Task: estimate the HSE06 on r2SCAN geometries result for an In atom (neighbours O at 2.08, 2.10, 2.17, 2.17 and 2.18 Å; nearest metal In at 3.10 Å; 4.93 Å from the defect) at an O vacancy (charge +1; the missing O was bonded to 3 In and 1 Ga; nearest metals Ga at 1.8 Å, In at 2.3 Å, In at 2.6 Å, In at 2.7 Å and In at 3.7 Å) in amorphous In-Ga-Zn oxide (In:Ga:Zn = 3:2:1) (remark: not checked against measurements; a learned potential made the glass; this method's Ga and In couplings were 30 to 70% too small in two measured radicals; the isotropic part lacks core polarization; this form is never the stable one in HSE06).
Answer: ¹¹⁵In hyperfine tensor average (Axx + Ayy + Azz)/3 82.8 MHz, ¹¹⁵In A-tensor principal value (smallest by absolute value) 81.6 MHz, principal ¹¹⁵In hyperfine coupling constant of intermediate magnitude 81.7 MHz and largest-magnitude eigenvalue of the In-115 hyperfine matrix 85.2 MHz

Task: estimate the LAK on r2SCAN geometries result for an In atom (neighbours O at 2.10, 2.12, 2.16, 2.23, 2.24 and 2.41 Å; nearest metal Zn at 2.95 Å; 4.71 Å from the defect) at an O vacancy (charge +1; the missing O was bonded to 1 Ga and 3 Zn; nearest metals Ga at 1.8 Å, Zn at 2.1 Å, Zn at 2.9 Å, Zn at 3.1 Å and Ga at 3.3 Å) in amorphous InGaZnO4 (cooled at 3 K/ps) (remark: not checked against measurements; a learned potential made the glass; it may ionize in a larger cell; the isotropic part lacks core polarization; this form is never the stable one in HSE06).
Answer: ¹¹⁵In hyperfine tensor average (Axx + Ayy + Azz)/3 45.8 MHz, ¹¹⁵In A-tensor principal value (smallest by absolute value) 44.7 MHz, principal ¹¹⁵In hyperfine coupling constant of intermediate magnitude 45.0 MHz and largest-magnitude eigenvalue of the In-115 hyperfine matrix 47.7 MHz

Q: What does HSE06 on r2SCAN geometries give for an In atom (neighbours O at 2.11, 2.16, 2.19, 2.30, 2.31 and 2.33 Å; nearest metal Zn at 3.01 Å; 4.56 Å from the defect) at an O vacancy (charge +1; the missing O was bonded to 1 Ga and 2 Zn; nearest metals Zn at 1.8 Å, Ga at 1.9 Å, Zn at 2.3 Å, Zn at 3.5 Å and Zn at 3.6 Å) in a-InGaZnO (In:Ga:Zn = 1:1:4) (remark: not checked against measurements; a learned potential made the glass; this method's Ga and In couplings were 30 to 70% too small in two measured radicals; the isotropic part lacks core polarization; this form is never the stable one in HSE06)?
A: The ¹¹⁵In hyperfine tensor average (Axx + Ayy + Azz)/3 is 53.3 MHz, the ¹¹⁵In A-tensor principal value (smallest by absolute value) is 50.1 MHz, the principal ¹¹⁵In hyperfine coupling constant of intermediate magnitude is 50.5 MHz and the largest-magnitude eigenvalue of the In-115 hyperfine matrix is 59.2 MHz.

Q: What does HSE06 on r2SCAN geometries give for an In atom (neighbours O at 2.00, 2.05, 2.08 and 2.10 Å; nearest metal Ga at 3.39 Å; 3.41 Å from the defect) at interstitial H (charge 0; as H on metal; nearest metals Zn at 1.7 Å, Ga at 3.0 Å, Zn at 3.4 Å, In at 3.4 Å and In at 3.5 Å) in a-InGaZnO (In:Ga:Zn = 2:1:2) (remark: a learned potential made the glass; the structure isn't a minimum in HSE06; this method's Ga and In couplings were 30 to 70% too small in two measured radicals; the isotropic part lacks core polarization; this form is never the stable one in HSE06)?
A: The ¹¹⁵In hyperfine tensor average (Axx + Ayy + Azz)/3 is -21.6 MHz, the ¹¹⁵In A-tensor principal value (smallest by absolute value) is -20.9 MHz, the principal ¹¹⁵In hyperfine coupling constant of intermediate magnitude is -21.5 MHz and the largest-magnitude eigenvalue of the In-115 hyperfine matrix is -22.3 MHz.

Q: What does HSE06 on r2SCAN geometries give for an In atom (neighbours O at 2.04, 2.06, 2.10, 2.18 and 2.30 Å; nearest metal Ga at 3.25 Å; 5.19 Å from the defect) at an O vacancy (charge +1; the missing O was bonded to 1 In and 2 Ga; nearest metals Ga at 1.5 Å, Ga at 2.0 Å, In at 2.5 Å, Ga at 3.3 Å and Ga at 3.6 Å) in indium gallium oxide (amorphous, 1 In per 5 Ga) (remark: not checked against measurements; a learned potential made the glass; this method's Ga and In couplings were 30 to 70% too small in two measured radicals; the isotropic part lacks core polarization; this form is never the stable one in HSE06)?
A: The ¹¹⁵In hyperfine tensor average (Axx + Ayy + Azz)/3 is 134 MHz, the ¹¹⁵In A-tensor principal value (smallest by absolute value) is 131 MHz, the principal ¹¹⁵In hyperfine coupling constant of intermediate magnitude is 131 MHz and the largest-magnitude eigenvalue of the In-115 hyperfine matrix is 140 MHz.

Task: estimate the LAK on r2SCAN geometries result for an In atom (neighbours O at 2.05, 2.08, 2.14, 2.15 and 2.44 Å; nearest metal In at 3.19 Å; 3.5 Å from the defect) at an O vacancy (charge +1; the missing O was bonded to 1 In and 2 Ga; nearest metals Ga at 1.7 Å, Ga at 2.0 Å, In at 2.3 Å, In at 3.5 Å and In at 3.5 Å) in amorphous In-Ga oxide (In:Ga = 1:1) (remark: not checked against measurements; a learned potential made the glass; the isotropic part lacks core polarization; this form is never the stable one in HSE06).
Answer: ¹¹⁵In hyperfine tensor average (Axx + Ayy + Azz)/3 55.1 MHz, ¹¹⁵In A-tensor principal value (smallest by absolute value) 53.1 MHz, principal ¹¹⁵In hyperfine coupling constant of intermediate magnitude 53.5 MHz and largest-magnitude eigenvalue of the In-115 hyperfine matrix 58.7 MHz

Q: What does LAK on r2SCAN geometries give for an In atom (neighbours O at 2.18, 2.21, 2.24 and 2.36 Å; H at 2.04 Å; nearest metal Zn at 2.98 Å; 2.04 Å from the defect) with the most spin in its sphere at an O vacancy holding one H (charge 0; as H on metal; the missing O was bonded to 1 In and 2 Zn; nearest metals Zn at 1.8 Å, Zn at 2.0 Å, In at 2.1 Å, In at 3.2 Å and Zn at 3.3 Å) in indium zinc oxide (amorphous, 1 In per 2 Zn) (remark: not checked against measurements; a learned potential made the glass; it may ionize in a larger cell; the isotropic part lacks core polarization; this form is never the stable one in HSE06)?
A: The ¹¹⁵In hyperfine tensor average (Axx + Ayy + Azz)/3 is 2312 MHz, the ¹¹⁵In A-tensor principal value (smallest by absolute value) is 2258 MHz, the principal ¹¹⁵In hyperfine coupling constant of intermediate magnitude is 2264 MHz and the largest-magnitude eigenvalue of the In-115 hyperfine matrix is 2414 MHz.

Task: estimate the HSE06 on r2SCAN geometries result for an In atom (neighbours O at 2.18, 2.19, 2.20, 2.21, 2.24 and 2.27 Å; nearest metal Ga at 2.98 Å; 5.17 Å from the defect) at an O vacancy (charge +1; the missing O was bonded to 1 In and 2 Ga; nearest metals Ga at 1.8 Å, Ga at 2.3 Å, In at 3.3 Å, In at 3.3 Å and Ga at 3.5 Å) in amorphous In-Ga-Zn oxide (In:Ga:Zn = 1:2:1) (remark: not checked against measurements; a learned potential made the glass; this method's Ga and In couplings were 30 to 70% too small in two measured radicals; the isotropic part lacks core polarization; this form is never the stable one in HSE06).
Answer: ¹¹⁵In hyperfine tensor average (Axx + Ayy + Azz)/3 40.7 MHz, ¹¹⁵In A-tensor principal value (smallest by absolute value) 39.9 MHz, principal ¹¹⁵In hyperfine coupling constant of intermediate magnitude 40.0 MHz and largest-magnitude eigenvalue of the In-115 hyperfine matrix 42.2 MHz

Q: What does LAK on r2SCAN geometries give for an In atom (neighbours O at 2.04, 2.07, 2.07 and 2.13 Å; nearest metal Ga at 3.23 Å; 4.82 Å from the defect) at an O vacancy holding two H (charge +1; as two H on metals; the missing O was bonded to 1 In and 2 Ga; nearest metals Ga at 1.8 Å, In at 2.4 Å, In at 3.1 Å, Ga at 3.3 Å and Ga at 3.4 Å) in indium gallium oxide (amorphous, 1 In per 2 Ga) (remark: a learned potential made the glass; the isotropic part lacks core polarization; this form is never the stable one in HSE06)?
A: The ¹¹⁵In hyperfine tensor average (Axx + Ayy + Azz)/3 is 27.3 MHz, the ¹¹⁵In A-tensor principal value (smallest by absolute value) is 25.6 MHz, the principal ¹¹⁵In hyperfine coupling constant of intermediate magnitude is 25.9 MHz and the largest-magnitude eigenvalue of the In-115 hyperfine matrix is 30.3 MHz.

Task: estimate the LAK on r2SCAN geometries result for an In atom (neighbours O at 2.14, 2.16, 2.18 and 2.22 Å; nearest metal Zn at 2.96 Å; 2.17 Å from the defect) at an O vacancy (charge +1; the missing O was bonded to 4 In; nearest metals In at 2.1 Å, In at 2.2 Å, In at 2.5 Å, In at 2.6 Å and In at 3.6 Å) in a-InGaZnO (In:Ga:Zn = 3:1:1) (remark: not checked against measurements; a learned potential made the glass; the structure isn't a minimum in HSE06; the isotropic part lacks core polarization; this form is never the stable one in HSE06).
Answer: ¹¹⁵In hyperfine tensor average (Axx + Ayy + Azz)/3 1409 MHz, ¹¹⁵In A-tensor principal value (smallest by absolute value) 1359 MHz, principal ¹¹⁵In hyperfine coupling constant of intermediate magnitude 1361 MHz and largest-magnitude eigenvalue of the In-115 hyperfine matrix 1507 MHz